DFT results

Compound; Symmetry; System; Theory; Remark; Surface energy σ [J m-2]
rock-salt SnAs; Fm-3m, No. 225; (110)-oriented surface, 8.1 Å thick film; r2SCAN+rVV10; doubtful: it includes the strain energy of another functional's geometry; 0.69
CuGaOS; P21/c, No. 14; (001)-oriented surface, 5.9 Å thick film; PET-OMat-S (machine-learned potential); -; 0.54
La2I5; P21/m, No. 11; (001)-oriented surface, 14.7 Å thick film; DFT-PBEsol; -; 0.10
CoPdNi; C2/m, No. 12; (100)-oriented surface, 21.3 Å thick film; EAM (force field); -; 1.67
MgTaRh2; P4/mmm; (110) surface, 10.7 Å film; DFT-r2SCAN; doubtful: it includes the strain energy of another functional's geometry; 1.87
MgSn5; P-62m, No. 189; (10-10)-oriented surface, 9.8 Å thick film; MACE-MPA-0 (machine-learned potential); -; 0.30
TiV2Mn; Immm, No. 71; (100)-oriented surface, 4.4 Å thick film; DFT-PBEsol; doubtful; 2.82
Y2IrNi; Amm2; (110) surface, 8.4 Å film; DFT-PBEsol; -; 1.32
CsVCl6; C2/m; (010) surface, 17.2 Å film; WC; doubtful: it includes the strain energy of another functional's geometry; 0.04
BaMg2AgGa; I4mm, No. 107; (100)-oriented surface, 4.7 Å thick film; vdW-DF2; doubtful: it includes the strain energy of another functional's geometry; 0.61
IrSiTe; P21/c, No. 14; (010)-oriented surface, 6.3 Å thick film; DFT-PBEsol; -; 1.47
Zr4SnC2Sb; P-6m2, No. 187; (11-20)-oriented surface, 5.1 Å thick film; DFT (LDA); doubtful: it includes the strain energy of another functional's geometry; 2.08